- freestanding (011)-oriented ZrO<sub>2</sub> thin film 8 cation layers thick, cut from the ferroelectric orthorhombic Pca2_1 phase, polar along c, each face carrying 1 H<sub>2</sub>O per 38 Å² surface cell: r2SCAN+rVV10 (remark: not checked against measurements; it may have no barrier to the lower form; only metastable) effective CN in cation plane 1, counted from the surface toward which the polarization points 5.8, effective CN in cation plane 2, counted from the surface toward which the polarization points 6.9, effective CN in cation plane 3, counted from the surface toward which the polarization points 6.3, effective CN in cation plane 4, counted from the surface toward which the polarization points 6.4, effective CN in cation plane 5, counted from the surface toward which the polarization points 6.3, effective CN in cation plane 6, counted from the surface toward which the polarization points 6.6
- freestanding (100)-oriented tetragonal Hf<sub>0.5</sub>Zr<sub>0.5</sub>O<sub>2</sub> (P42/nmc) thin film with a thickness of 8 cation layers, Miller indices referred to a 3.6 × 3.6 × 5.2 Å cell, alternating Hf and Zr planes, under -3% biaxial strain, clean surfaces: r2SCAN+rVV10 (remark: not checked against measurements; the film left that phase as it relaxed, and what it became depends on the search) effective coordination number in cation layer 1, counted from the surface with the higher vacuum level 5.4, effective coordination number in cation layer 2, counted from the surface with the higher vacuum level 6.5, effective coordination number in cation layer 3, counted from the surface with the higher vacuum level 6.6, effective coordination number in cation layer 4, counted from the surface with the higher vacuum level 6.6, effective coordination number in cation layer 5, counted from the surface with the higher vacuum level 6.6, effective coordination number in cation layer 6, counted from the surface with the higher vacuum level 6.7
- a free-standing (111) film of 5 cation layers cut from rhombohedral (R3) HfO2, indexed on a 5.1 × 5.1 × 5.1 Å cell, 1×2 cell, with 1 × (O²⁻ added on the positive face and O²⁻ taken off on the negative face) per 88 Å² cell, faces named by its polarization as cut: r2SCAN+rVV10 (remark: not checked against measurements; the film left that phase as it relaxed, and what it became depends on the search) effective CN in cation plane 1, counted from the surface toward which the polarization points 5.7, effective CN in cation plane 2, counted from the surface toward which the polarization points 6.8, effective CN in cation plane 3, counted from the surface toward which the polarization points 6.8, effective CN in cation plane 4, counted from the surface toward which the polarization points 6.8, effective CN in cation plane 5, counted from the surface toward which the polarization points 5.7